Relaxed structures from a DFT study of interstitial H near the interface of amorphous Al2O3 on monolayer MoS2

They can include metastable forms and reference structures, such as a clean host or a free molecule. Learned potentials proposed many of the starting structures, and made any amorphous part.

A periodic cell (Al120H17Mo32O188S64, charge +1), relaxed in HSE06+D3(BJ):
421
Lattice="12.6898 10.9897 0 -12.6898 10.9897 0 0 0 19.6064" pbc="T T T"
S 0.397 7.229 1.548
S 0.392 18.217 1.536
S 3.575 18.207 1.546
S 0.369 1.756 1.619
S -4.367 4.481 1.553
S -1.187 4.483 1.559
S 1.969 4.478 1.589
S 5.146 4.479 1.561
S -5.952 7.225 1.558
S -2.787 7.237 1.556
S 3.573 7.219 1.56
S 6.734 7.228 1.567
S -10.697 9.973 1.565
S -7.53 9.974 1.551
S -4.367 9.975 1.558
S -1.22 9.977 1.575
S 1.996 9.967 1.581
S 5.158 9.971 1.566
S 8.317 9.974 1.561
S 11.463 9.98 1.567
S -9.12 12.732 1.557
S -5.953 12.727 1.555
S -2.783 12.722 1.566
S 0.367 12.735 1.62
S 3.572 12.724 1.558
S 6.736 12.724 1.554
S 9.906 12.726 1.565
S -4.372 15.471 1.555
S -1.193 15.471 1.552
S 1.97 15.469 1.567
S 5.152 15.467 1.552
S -2.792 18.226 1.554
Mo -2.781 3.577 3.097
Mo 0.385 3.585 3.134
Mo 3.564 3.564 3.108
Mo -4.368 6.309 3.091
Mo -1.193 6.319 3.084
Mo 1.981 6.317 3.099
Mo 5.151 6.305 3.104
Mo -9.11 9.045 3.084
Mo 3.58 9.045 3.102
Mo -5.95 9.059 3.095
Mo -2.789 9.063 3.108
Mo 0.376 9.055 3.092
Mo 6.742 9.06 3.107
Mo 9.9 9.064 3.105
Mo -10.706 11.816 3.093
Mo -7.539 11.807 3.09
Mo -4.375 11.806 3.096
Mo -1.207 11.801 3.117
Mo 1.985 11.816 3.099
Mo 5.153 11.809 3.096
Mo 8.315 11.806 3.096
Mo 11.483 11.802 3.111
Mo -5.956 14.555 3.099
Mo -2.781 14.565 3.095
Mo 0.385 14.574 3.12
Mo 3.566 14.555 3.095
Mo 6.736 14.555 3.095
Mo -4.368 17.299 3.094
Mo -1.194 17.308 3.077
Mo 1.98 17.308 3.085
Mo 5.15 17.294 3.094
Mo 0.374 20.044 3.077
S 0.392 1.732 4.647
S -4.368 4.481 4.636
S -1.208 4.515 4.631
S 5.152 4.474 4.644
S -5.953 7.225 4.631
S -2.779 7.226 4.627
S 0.39 7.229 4.63
S 3.569 7.22 4.643
S 6.74 7.224 4.641
S -10.72 9.955 4.58
S -7.539 9.974 4.629
S -4.375 9.978 4.644
S -1.198 9.968 4.646
S 1.971 9.963 4.598
S 5.155 9.979 4.642
S 8.322 9.98 4.648
S 11.496 9.968 4.638
S -9.118 12.714 4.627
S -5.959 12.722 4.636
S -2.794 12.734 4.632
S 0.392 12.73 4.647
S 3.573 12.723 4.627
S 6.735 12.726 4.637
S 9.898 12.733 4.627
S -4.366 15.47 4.637
S -1.204 15.503 4.624
S 1.985 15.488 4.638
S 5.15 15.465 4.635
S -2.775 18.217 4.625
S 0.391 18.221 4.618
S 3.566 18.212 4.629
S 1.985 4.497 4.654
H -10.678 10.609 6.572
H 2.028 10.597 6.617
H -4.354 7.041 6.759
H -4.284 18.041 6.771
H 9.228 12.586 6.971
H -3.538 12.969 7.086
O 2.283 2.623 7.342
O -1.273 3.472 7.31
H -9.435 13.328 7.323
O -10.361 10.883 7.442
H 3.33 13.29 7.363
O 2.357 13.544 7.428
O -1.216 14.488 7.357
O 2.348 10.833 7.499
O -2.078 20.12 7.648
O -1.049 6.561 7.669
O -4.174 6.951 7.702
O -2.11 9.152 7.708
O -0.971 17.556 7.709
O -4.112 17.897 7.709
O -0.269 0.611 7.817
O -7.943 13.06 7.819
O 4.863 13.093 7.806
O 0.759 8.867 7.874
O -0.265 11.609 7.874
O 9.595 12.507 7.853
O -3.161 12.653 7.908
O 6.662 15.627 7.917
O 0.795 19.87 7.867
O 1.061 5.32 8.031
O -6.041 15.578 8.02
O 3.864 4.777 8.112
Al -0.694 4.867 8.088
O 2.768 7.528 8.078
O 3.849 15.792 8.123
Al -0.623 15.875 8.142
O 1.131 16.303 8.113
Al 1.391 1.29 8.2
Al -1.358 2.001 8.183
Al -2.449 7.548 8.183
Al -0.653 9.862 8.246
Al -1.348 13.014 8.203
Al -2.388 18.537 8.196
Al -0.641 20.85 8.22
Al 0.752 7.111 8.261
Al 1.438 12.228 8.282
Al 0.828 18.121 8.316
O 2.758 18.571 8.307
Al 2.189 4.044 8.448
O -8.108 9.929 8.437
Al -7.422 14.623 8.435
Al 5.286 14.698 8.363
Al 2.562 9.28 8.453
Al -10.152 9.377 8.472
O 7.074 11.481 8.462
Al 5.369 11.578 8.541
Al 2.225 14.983 8.523
Al -5.565 6.124 8.58
O -7.079 7.163 8.581
O 5.657 7.155 8.632
O 4.573 9.898 8.585
Al -5.516 17.088 8.583
Al 3.977 6.433 8.666
Al -7.506 11.627 8.712
Al 3.964 17.416 8.776
O -5.841 12.121 9.145
O 0.516 2.733 9.172
Al 8.493 12.078 9.197
O 0.62 13.703 9.204
Al -7.151 8.755 9.361
Al -4.121 12.421 9.408
Al 5.598 8.737 9.47
O -10.292 12.087 9.648
O -1.138 4.789 9.819
O 2.38 11.902 9.798
O -1.745 1.868 9.94
O -2.6 7.183 9.878
O -1.045 15.807 9.878
O -2.486 18.223 9.904
O 0.206 7.229 9.988
O -0.597 9.914 10.041
O -1.725 12.927 9.962
O 0.317 18.288 10.023
O -0.617 20.87 10.005
O 2.589 3.757 10.141
O 2.223 9.113 10.216
O -5.796 9.405 10.217
O -10.481 9.646 10.243
O 9.407 10.955 10.197
O -3.294 11.07 10.187
O 2.727 14.631 10.188
O 5.379 14.683 10.202
O -5.127 6.199 10.292
O 5.131 11.939 10.321
O -7.428 14.483 10.256
O -4.949 17.164 10.255
O 3.522 6.264 10.406
O 6.965 9.261 10.426
O -7.805 11.587 10.517
O 7.91 13.296 10.472
O 3.68 17.183 10.535
Al 1.603 2.345 10.632
O -4.635 13.599 10.644
Al -0.91 3.252 10.65
Al -1.2 6.343 10.732
Al 1.611 13.303 10.689
Al -0.88 14.282 10.74
Al 11.275 11.247 10.814
Al -1.409 11.295 10.832
Al -1.075 17.392 10.77
O -8.005 8.594 10.883
Al 0.515 8.74 10.911
Al -9.533 11.142 10.945
Al -6.476 12.958 10.874
Al 6.156 13.257 10.947
Al 0.622 19.835 10.919
Al 3.886 4.567 11.026
O 4.743 8.502 11.015
Al 3.575 11.575 11.034
Al -4.446 10.126 11.063
Al 3.974 15.512 11.15
Al 3.12 7.84 11.237
Al 8.339 10.074 11.221
Al -3.783 7.106 11.283
Al -3.641 18.143 11.311
O 0.236 0.884 11.379
O 0.211 11.958 11.418
Al 3.443 18.603 11.631
Al -7.028 9.969 11.737
Al -5.698 16.562 11.687
O 0.481 3.222 11.812
Al -5.875 5.544 11.754
O -3.556 8.812 11.789
O 9.282 8.796 11.93
Al 5.828 9.709 11.924
Al 8.811 13.965 11.891
O 0.547 14.248 11.861
O -2.18 3.473 11.956
O -5.61 11.2 11.992
O 5.316 5.287 12.102
O -2.492 6.167 12.067
O -10.049 12.676 12.129
Al -3.815 14.103 12.086
O -2.103 14.518 12.063
O -2.376 17.188 12.087
O -0.168 5.659 12.241
O 7.132 10.977 12.207
O 2.749 12.742 12.177
O 1.8 18.954 12.154
O 1.682 7.923 12.27
O -0.729 8.346 12.287
O 4.153 10.518 12.342
O -0.056 16.688 12.275
O -0.579 19.395 12.331
O -8.744 10.369 12.416
O 5.284 15.989 12.394
O -2.013 10.819 12.493
O 10.694 10.823 12.502
O 7.66 15.152 12.463
O 2.883 4.437 12.626
H 4.935 6.096 12.596
O -6.792 13.319 12.647
O -4.954 6.725 12.702
O 5.839 13.252 12.677
O -5.029 15.256 12.669
O 2.897 15.389 12.661
O -4.858 17.73 12.686
Al 0.785 1.533 12.905
Al -1.808 4.86 13.05
Al -2.203 9.1 12.962
Al 0.785 12.553 12.959
Al 0.953 4.405 13.077
Al 0.354 7.13 13.149
O 8.823 12.744 13.136
Al 1.062 15.438 13.126
Al -1.696 15.934 13.111
Al 0.534 18.159 13.147
Al -2.028 20.109 13.116
O -6.431 9.049 13.167
O -3.826 12.777 13.202
O 4.048 18.18 13.281
O 4.078 6.99 13.407
O 6.284 8.815 13.358
Al -5.562 12.226 13.612
Al -9.459 13.717 13.576
Al -2.33 12.019 13.717
Al 10.331 12.039 13.688
Al 7.106 12.169 13.657
Al 3.255 13.731 13.7
Al 6.105 14.789 13.75
Al 3.244 10.822 13.802
O -11.234 11.038 13.789
O 1.495 11.043 13.767
Al -6.519 14.756 13.788
Al -9.499 10.855 13.866
Al 3.518 16.599 13.972
O -0.669 1.537 14.062
O 1.497 2.875 14.102
Al 3.237 5.605 14.079
Al -4.532 5.79 14.113
Al -7.733 8.427 14.144
O -0.657 12.537 14.089
Al -4.55 16.748 14.109
O 1.45 5.843 14.171
O 1.51 13.844 14.158
O 1.63 16.866 14.17
O -0.557 4.298 14.277
O -3.097 4.746 14.275
Al 4.927 8.239 14.282
O -0.474 15.337 14.327
O -3.047 15.787 14.292
O 4.386 3.915 14.431
O -3.25 8.729 14.416
O 9.519 8.601 14.534
O -8.917 12.323 14.644
O 3.809 12.257 14.645
O 4.349 14.893 14.564
O -0.684 7.131 14.684
Al -5.158 9.176 14.744
O -0.507 18.144 14.673
O 3.685 9.45 14.848
O -5.723 10.92 14.802
O -5.733 13.579 14.85
O 6.915 13.562 14.828
O 6.654 16.207 14.773
O -6.106 16.25 14.783
Al 7.471 9.11 14.866
O -8.972 9.536 14.926
O -0.941 9.762 14.939
O 6.916 10.862 14.881
O -0.961 20.729 14.864
Al -12.403 10.93 15.075
Al 0.338 10.918 15.089
O -2.89 11.434 15.221
O 9.771 11.405 15.186
Al -0.115 2.81 15.367
Al -0.09 13.807 15.403
O -6.61 8.26 15.468
O 6.015 8.221 15.641
Al 0.039 5.61 15.651
O -4.16 6.586 15.697
Al 0.091 16.633 15.663
O 3.808 16.995 15.71
O -4.229 17.565 15.729
Al -2.486 7.086 15.777
Al -2.568 18.149 15.786
O 3.548 5.801 15.858
Al -2.799 4.314 16.003
Al -0.145 8.382 15.991
Al -2.635 9.799 16.005
Al 10.062 9.794 16.025
Al -2.761 15.339 16.022
Al -0.106 19.345 15.997
O 1.204 9.587 16.136
O 1.183 20.593 16.144
O 0.51 1.277 16.234
O -1.898 2.793 16.193
Al 4.436 4.319 16.215
O 0.55 12.263 16.249
O -1.871 13.81 16.23
O 0.677 4.088 16.446
O -1.678 5.609 16.403
O -4.416 9.641 16.422
Al -8.585 12.435 16.4
Al 4.137 12.386 16.389
Al 4.309 15.405 16.426
O -1.674 16.68 16.369
Al -9.777 9.548 16.487
Al 2.924 9.497 16.451
O 8.282 9.613 16.475
O 0.671 15.096 16.51
Al -5.594 5.48 16.57
O 0.936 6.988 16.602
Al -5.593 11.014 16.643
Al -5.631 13.735 16.615
Al 7.018 13.73 16.595
Al -5.575 16.5 16.609
Al 7.088 10.997 16.706
Al -2.811 12.378 16.693
Al 9.854 12.367 16.659
O 1.018 17.956 16.658
O 3.372 3.024 16.801
O -4.356 4.121 16.782
O -1.788 8.344 16.765
O 3.344 13.903 16.775
O -4.33 15.13 16.782
O -1.738 19.345 16.778
O -6.93 12.316 16.881
O 5.768 12.29 16.93
O -6.764 15.076 17.008
O 5.892 15.076 17.017
Al 2.734 17.633 16.981
Al -7.073 8.083 17.149
Al 2.586 6.604 17.156
O 3.058 11.142 17.165
O -9.671 11.207 17.179
O -4.5 12.429 17.164
O 8.181 12.423 17.156
O 3.634 8.111 17.314
Al 5.576 8.051 17.314
O -9.015 8.168 17.3
O 10.608 10.982 17.441
O -2.093 10.981 17.481
Al 1.968 3.824 17.598
O -6.343 6.646 17.632
Al 1.997 14.725 17.568
O 6.338 6.606 17.734
O -6.706 9.784 17.679
Al 1.423 11.745 17.664
Al -11.319 11.787 17.664
O 5.985 9.758 17.796
O 2.959 16.137 17.871
H -1.316 10.833 18.047
H 11.373 10.841 18.028
O 2.539 5.291 18.255
H -7.186 10.189 18.405
O 1.542 2.363 18.543
H 5.531 10.188 18.525
O -12.342 10.804 18.623
O 0.386 10.775 18.623
O 1.568 13.317 18.57
H 0.674 10.116 19.251
H 0.638 21.138 19.253
H 1.024 2.37 19.364
H 1.009 13.313 19.366

A periodic cell (Al120H17Mo32O188S64, charge -1), relaxed in HSE06+D3(BJ):
421
Lattice="12.6898 10.9897 0 -12.6898 10.9897 0 0 0 19.6064" pbc="T T T"
S 0.445 7.143 1.544
S 0.445 18.131 1.536
S 0.417 1.669 1.623
S -4.316 4.396 1.564
S -1.138 4.397 1.562
S 2.02 4.395 1.583
S -5.9 7.14 1.566
S 3.624 7.138 1.556
S 6.784 7.143 1.566
S -2.737 7.152 1.561
S -10.646 9.886 1.563
S -7.479 9.888 1.556
S -4.316 9.89 1.562
S -1.17 9.889 1.571
S 2.046 9.884 1.564
S 5.205 9.889 1.563
S 8.369 9.894 1.565
S -9.07 12.645 1.557
S -5.903 12.641 1.557
S -2.732 12.638 1.561
S 3.621 12.643 1.557
S 6.789 12.642 1.563
S 9.956 12.642 1.57
S 0.425 12.656 1.617
S -7.493 15.386 1.56
S -4.32 15.387 1.556
S -1.137 15.385 1.552
S 2.023 15.38 1.577
S 5.201 15.382 1.561
S -2.742 18.144 1.555
S 3.627 18.122 1.55
S -1.177 20.885 1.571
Mo -2.727 3.489 3.104
Mo 0.438 3.501 3.133
Mo 3.615 3.48 3.105
Mo -4.315 6.226 3.101
Mo -1.142 6.235 3.088
Mo 2.032 6.234 3.093
Mo 5.2 6.221 3.103
Mo -9.06 8.96 3.089
Mo -5.898 8.976 3.101
Mo -2.736 8.979 3.112
Mo 0.431 8.973 3.082
Mo 3.627 8.964 3.099
Mo 6.79 8.977 3.104
Mo 9.95 8.979 3.109
Mo -10.656 11.729 3.093
Mo -7.488 11.722 3.093
Mo -4.321 11.723 3.097
Mo -1.154 11.717 3.108
Mo 2.036 11.726 3.094
Mo 5.202 11.724 3.098
Mo 8.368 11.724 3.105
Mo 11.533 11.718 3.116
Mo -5.905 14.47 3.099
Mo -2.728 14.479 3.092
Mo 0.438 14.489 3.126
Mo 3.615 14.47 3.105
Mo 6.786 14.471 3.105
Mo -4.318 17.215 3.095
Mo -1.143 17.224 3.077
Mo 2.032 17.222 3.087
Mo 5.202 17.21 3.102
Mo 0.426 19.96 3.077
S 0.443 1.648 4.649
S -4.315 4.396 4.644
S -1.151 4.429 4.635
S 2.037 4.417 4.649
S -5.902 7.143 4.639
S -2.725 7.143 4.634
S 0.444 7.15 4.626
S 3.616 7.138 4.641
S 6.789 7.141 4.639
S -10.67 9.87 4.582
S -7.488 9.891 4.633
S -4.32 9.897 4.647
S -1.139 9.886 4.641
S 2.02 9.875 4.594
S 5.202 9.894 4.64
S -9.07 12.631 4.626
S -5.906 12.638 4.636
S -2.736 12.648 4.628
S 0.443 12.639 4.644
S 3.619 12.633 4.63
S 6.783 12.639 4.643
S 9.953 12.646 4.641
S -7.489 15.38 4.643
S -4.314 15.383 4.636
S -1.154 15.42 4.622
S 2.035 15.406 4.645
S 5.199 15.381 4.644
S -2.724 18.131 4.627
S 0.441 18.136 4.619
S 3.615 18.127 4.635
S -1.141 20.872 4.641
S 8.37 9.895 4.65
H -10.704 10.587 6.564
H 1.978 10.627 6.585
H -4.353 6.983 6.809
H -4.343 17.959 6.774
H -3.589 13.174 7.127
O 2.29 2.621 7.314
H -9.428 13.322 7.288
H 3.244 13.325 7.323
H 9.241 13.307 7.261
O -1.292 14.521 7.333
O -1.334 3.56 7.382
O -10.386 10.874 7.428
O 2.278 13.623 7.355
O 2.292 10.898 7.456
O -1.032 6.593 7.686
O -2.121 9.147 7.675
O -1.021 17.572 7.694
O -4.162 17.876 7.717
O -2.119 20.13 7.66
O -4.168 6.901 7.751
O 0.765 8.899 7.844
O -0.323 11.644 7.839
O -7.952 13.027 7.758
O 4.753 13.035 7.797
O -0.313 0.641 7.854
O -3.219 12.706 7.876
O 0.762 19.886 7.867
O 9.548 12.73 7.962
O -6.06 15.558 8.017
O 6.647 15.564 8.048
O 3.842 4.776 8.102
O 1.077 5.346 8.059
O 3.857 15.774 8.133
Al -0.661 15.89 8.128
O 1.092 16.337 8.069
Al 1.392 1.295 8.178
Al -0.683 4.924 8.163
Al -2.439 7.557 8.219
Al -0.673 9.878 8.225
Al 1.369 12.305 8.223
Al -1.4 13.046 8.19
Al -2.441 18.54 8.19
Al -0.682 20.87 8.231
Al -1.284 2.106 8.3
Al 0.773 7.148 8.288
O 2.741 7.579 8.305
Al 0.784 18.137 8.308
O 2.737 18.562 8.324
O -8.137 9.899 8.423
O 4.582 9.912 8.432
Al -7.449 14.594 8.403
Al 5.258 14.603 8.433
Al 2.177 4.027 8.46
Al -10.164 9.372 8.477
Al 2.518 9.375 8.47
Al 2.194 15.03 8.498
Al -5.564 6.088 8.65
O -7.075 7.14 8.597
O 5.617 7.143 8.575
Al -5.57 17.071 8.609
Al -7.533 11.608 8.694
Al 5.186 11.614 8.721
Al 3.957 6.406 8.751
Al 3.959 17.401 8.787
O 0.525 2.744 9.096
O -5.868 12.089 9.122
O 6.851 12.103 9.168
O 0.536 13.777 9.177
Al -7.171 8.737 9.369
Al 5.531 8.733 9.372
Al -4.156 12.425 9.381
Al 8.571 12.441 9.428
O -10.315 12.094 9.638
O 2.387 12.109 9.66
O -1.096 4.881 9.902
O -2.575 7.21 9.913
O -1.768 12.945 9.946
O -1.106 15.841 9.855
O -2.581 18.217 9.892
O 0.227 7.323 9.972
O -0.638 9.921 10.004
O 0.246 18.312 10.005
O -0.662 20.899 10.014
O -1.723 1.98 10.059
O -3.323 11.069 10.119
O 2.59 3.74 10.151
O -5.816 9.389 10.221
O 6.895 9.369 10.237
O -10.523 9.657 10.233
O 2.169 9.671 10.22
O 9.392 11.075 10.175
O -7.456 14.361 10.187
O 5.264 14.381 10.222
O 2.636 14.746 10.181
O -5.09 17.197 10.307
O -5.099 6.221 10.353
O 3.72 6.143 10.5
O -7.832 11.531 10.499
O 4.877 11.53 10.525
O 3.708 17.153 10.541
Al 1.555 2.353 10.621
O -4.664 13.597 10.619
Al 1.611 13.363 10.656
O 8.057 13.603 10.675
Al -0.907 14.306 10.699
Al -1 3.402 10.824
Al -1.14 6.473 10.831
Al -1.428 11.306 10.79
Al 11.277 11.297 10.837
Al -1.154 17.417 10.754
O -8.041 8.576 10.884
O 4.66 8.563 10.889
Al 0.595 8.825 10.897
Al -9.572 11.149 10.948
Al 3.132 11.133 10.946
Al -6.479 12.915 10.856
Al 6.237 12.932 10.88
Al 0.592 19.848 10.905
Al -4.452 10.138 11.043
Al 3.971 4.433 11.092
Al 8.247 10.131 11.069
Al 4.007 15.442 11.125
Al -3.747 7.174 11.329
Al -3.753 18.154 11.31
O 0.253 0.883 11.383
O 0.207 11.947 11.361
Al 3.426 7.533 11.607
Al 3.43 18.557 11.639
Al -7.062 9.991 11.712
Al 5.632 9.972 11.734
O 0.47 3.241 11.829
Al -5.837 5.651 11.839
O -3.507 8.872 11.762
O 9.175 8.857 11.826
O 0.5 14.259 11.832
Al -5.858 16.62 11.775
O 1.766 7.878 12.028
O -5.627 11.213 11.956
O 7.075 11.18 11.996
O -2.139 14.561 12.022
O -2.158 3.642 12.137
O -2.464 6.276 12.142
O -10.07 12.668 12.13
Al -3.851 14.14 12.051
Al 8.846 14.156 12.124
O -2.443 17.253 12.098
O 1.769 18.93 12.13
O 2.623 12.665 12.151
O -0.12 16.702 12.242
O 5.317 4.967 12.259
O -0.118 5.738 12.305
O -0.661 8.388 12.276
O 5.333 15.975 12.308
O -0.624 19.415 12.307
O 3.9 10.345 12.42
O -8.785 10.36 12.406
O -2.037 10.884 12.439
O 10.673 10.84 12.497
O 2.861 4.388 12.626
O -6.816 13.293 12.61
O 5.917 13.295 12.633
O 2.889 15.377 12.649
O -4.966 4.358 12.726
O 7.738 6.817 12.722
O -4.978 15.333 12.668
O -4.936 6.839 12.777
Al 0.79 1.53 12.917
Al 0.761 12.554 12.911
Al -2.146 9.17 12.994
Al -2.127 20.108 13.008
Al 0.981 4.436 13.1
O -6.486 9.08 13.149
Al 1.01 15.436 13.095
Al -1.737 15.962 13.084
Al 0.473 18.163 13.121
Al -1.716 5.081 13.208
Al 0.516 7.258 13.222
O 6.188 9.038 13.175
O -3.868 12.823 13.185
O 8.847 12.803 13.219
O 3.986 7.13 13.303
O 4.023 18.139 13.316
Al -5.605 12.276 13.598
Al 7.102 12.255 13.619
Al -9.484 13.711 13.593
Al 3.21 13.714 13.62
Al 10.337 12.034 13.716
Al -2.375 12.057 13.675
Al -6.613 14.831 13.664
Al 6.12 14.832 13.709
O -11.251 11.018 13.795
O 1.395 11.061 13.798
Al -9.518 10.845 13.863
Al 3.124 10.853 13.854
Al 3.349 5.601 14.008
O -0.702 12.574 14.042
Al 3.403 16.597 14.004
O -0.667 1.521 14.075
O 1.482 2.842 14.119
Al -7.756 8.428 14.133
Al 4.86 8.426 14.131
O 1.477 13.868 14.129
Al -4.585 16.735 14.083
O 1.571 16.887 14.118
Al -4.529 5.795 14.152
O 1.533 5.829 14.171
O -0.51 4.294 14.34
O -3.37 8.905 14.329
O -0.507 15.356 14.293
O -3.046 15.831 14.295
O -3.032 4.825 14.395
H 1.033 8.321 14.389
O 9.485 8.637 14.441
O 4.331 3.899 14.459
O 4.365 14.883 14.48
O -8.935 12.306 14.644
O 3.745 12.298 14.643
O -0.592 18.136 14.646
O -0.922 6.899 14.676
Al 7.441 9.149 14.727
Al -5.183 9.221 14.691
O -1.007 9.737 14.748
O -6.082 5.282 14.833
O 6.932 10.916 14.783
O -5.764 10.96 14.779
O -5.814 13.644 14.798
O 6.898 13.618 14.831
O -6.141 16.266 14.777
O -9.006 9.515 14.914
O 3.608 9.513 14.91
O -0.966 20.733 14.902
Al -12.413 10.93 15.09
Al 0.199 10.957 15.066
O -2.885 11.449 15.189
O 9.771 11.387 15.197
Al -0.09 2.793 15.379
O -6.63 8.263 15.45
Al -0.122 13.832 15.367
O 5.976 8.261 15.463
Al 0.028 5.563 15.701
Al -0.095 8.348 15.705
Al 0.048 16.634 15.656
O -4.234 17.582 15.688
Al -2.56 18.115 15.708
O 3.636 5.867 15.799
O -4.128 6.604 15.761
O 3.644 16.85 15.8
Al -2.405 6.941 15.899
Al -2.703 9.761 15.915
Al 10.019 9.765 15.988
Al -2.785 15.35 16.014
Al -0.151 19.36 15.974
Al -2.775 4.269 16.088
O -1.896 2.741 16.222
Al 4.433 4.344 16.216
O 0.445 12.294 16.223
O -1.901 13.826 16.206
Al 4.428 15.323 16.245
O 1.163 20.598 16.181
O 0.511 1.265 16.254
O 1.045 9.733 16.312
O 8.224 9.611 16.383
O -4.463 9.67 16.418
Al -8.592 12.437 16.391
Al 4.07 12.421 16.396
O -1.686 16.669 16.381
O 0.692 4.049 16.485
O 0.918 6.975 16.544
Al -9.794 9.521 16.481
Al 2.801 9.534 16.469
O 0.666 15.105 16.46
Al -5.565 5.515 16.605
O -1.645 5.502 16.62
O -1.746 8.365 16.645
Al -5.618 11.043 16.615
Al 7.05 11.004 16.618
Al 7.018 13.74 16.594
Al -5.656 13.773 16.559
Al -5.602 16.529 16.56
O 0.962 17.984 16.605
Al 9.835 12.329 16.674
Al -2.831 12.384 16.656
O -1.799 19.322 16.741
O 3.382 3.023 16.811
O -4.355 4.114 16.82
O 3.362 14.004 16.797
O -4.356 15.157 16.757
O -6.943 12.334 16.873
O 5.727 12.306 16.872
O -6.775 15.102 17.025
Al 2.587 6.612 17.058
Al -7.088 8.092 17.134
Al 5.515 8.084 17.145
O 8.149 12.407 17.133
O -4.52 12.464 17.111
O 5.912 15.086 17.051
Al 2.636 17.593 17.091
O -9.663 11.187 17.178
O 2.995 11.19 17.164
O -9.044 8.13 17.285
O 3.578 8.148 17.273
O -2.115 10.984 17.439
O 10.545 10.936 17.478
Al 1.992 3.81 17.612
O 6.297 6.675 17.632
Al 1.301 11.694 17.616
Al 1.96 14.781 17.59
O -6.346 6.673 17.654
O -6.759 9.801 17.652
O 5.929 9.782 17.665
Al -11.309 11.761 17.67
H 11.331 10.811 18.033
H -1.394 10.873 18.071
O 2.579 5.308 18.182
O 2.607 16.256 18.175
H -7.271 10.221 18.345
H 5.397 10.234 18.323
O 1.506 13.296 18.496
O 1.575 2.338 18.559
H 0.35 9.882 18.716
O -12.331 10.817 18.678
O 0.386 10.833 18.802
H 0.621 21.01 19.13
H 1.028 13.292 19.338
H 1.051 2.342 19.375
